Calculated properties

We ran PET-OMat-S+D3(BJ) (machine-learned potential) on SnSSe (P-3m1) and found that its C44 is 8.03 GPa and its Voigt-Reuss-Hill Poisson ratio ν_VRH is 0.251.
When SnPbCs2I6 (#83) is calculated with PET-OMat-S (machine-learned potential), the C44 is 4.52 GPa.
We ran MACE-MPA-0 (machine-learned potential) on AlGaSbAs (#160) and found that its C44 is 24.04 GPa, its Voigt-Reuss-Hill Poisson ratio ν_VRH is 0.288, its theoretical Vickers hardness (Hv, empirical model) is 4.223 GPa, its polycrystalline P-wave velocity is 4.507 km/s, its polycrystalline shear wave velocity is 2.461 km/s and its θD from the mean sound velocity is 274.5 K.
When InNa2Cl3 (#164) is calculated with PET-OMAD-S (machine-learned potential), the C44 is 16.43 GPa.
When fcc Ir is calculated with GGA-PBE, the C44 is 254.8 GPa. In experiments on it, the C44 is 256 GPa (single crystal, 300 K).
We ran PET-OMAD-S+D3(BJ) (machine-learned potential) on ordered In0.5Ga0.5Te (#160) and found that its C44 is 15.04 GPa.
When ordered Sn0.5Ge0.5O2 (#88) is calculated with PET-MAD-S 1.6 (machine-learned potential), the C44 is 33.91 GPa.
We ran vdW-DF-cx on bcc In and found that its C44 is 8.70 GPa and its Voigt-Reuss-Hill Poisson ratio ν_VRH is 0.464. In experiments on In (tetragonal), the Poisson's ratio is 0.45 (polycrystal, derived from measured elastic moduli).
We ran GGA-PBE on SnAg3 (#221) and found that its C44 is 25.27 GPa, its direction-averaged Drude plasma frequency is 7.768 eV, its direction-averaged ρλ is 9.694 10⁻¹⁶ Ω m², its Voigt-Reuss-Hill Poisson ratio ν_VRH is 0.381, its polycrystalline P-wave velocity is 3.353 km/s and its polycrystalline shear wave velocity is 1.469 km/s.
We ran RPBE on CsCl-type CdSc and found that its C44 is 56.53 GPa, its Voigt-Reuss-Hill Poisson ratio ν_VRH is 0.275, its polycrystalline P-wave velocity is 4.374 km/s, its polycrystalline shear wave velocity is 2.436 km/s and its θD from the mean sound velocity is 284.6 K.
We ran rVV10 on Ti2SSe2Te (P3m1) and found that its C44 is 5.17 GPa.
We ran MEAM (force field) on L10 NiCo (#123) and found that its C44 is 132.3 GPa, its Voigt-Reuss-Hill Poisson ratio ν_VRH is 0.298, its polycrystalline P-wave velocity is 6.157 km/s, its polycrystalline shear wave velocity is 3.305 km/s and its θD from the mean sound velocity is 493.8 K.
We ran EAM (force field) on Cu2AgNi (#123) and found that its C44 is 47.19 GPa, its Voigt-Reuss-Hill Poisson ratio ν_VRH is 0.403, its polycrystalline P-wave velocity is 3.955 km/s, its polycrystalline shear wave velocity is 1.597 km/s and its θD from the mean sound velocity is 227.1 K.
We ran rSCAN on ZnLa (#221) and found that its C44 is 36.65 GPa, its Voigt-Reuss-Hill Poisson ratio ν_VRH is 0.266, its polycrystalline P-wave velocity is 3.639 km/s, its polycrystalline shear wave velocity is 2.055 km/s and its θD from the mean sound velocity is 228.4 K.
When TiMg2SiO6 (#146) is calculated with rigid-ion Morse (force field), the C44 is 56.37 GPa, the Voigt-Reuss-Hill Poisson ratio ν_VRH is 0.306, the polycrystalline P-wave velocity is 8.742 km/s, the polycrystalline shear wave velocity is 4.624 km/s and the θD from the mean sound velocity is 716.6 K.
We ran PET-OMat-S+D3(BJ) (machine-learned potential) on ordered GaTe0.5Se0.5 (#160) and found that its C44 is 11.52 GPa and its Voigt-Reuss-Hill Poisson ratio ν_VRH is 0.234.